Computed values

compound & space group & system & theory & hole effective mass m_h* harmonically averaged over directions [m_0] \\
\hline
Pt2HfS3Se3 & Cm & two-dimensional structure, thickness of 3 layers & r²SCAN+D3(BJ) & 0.246 \\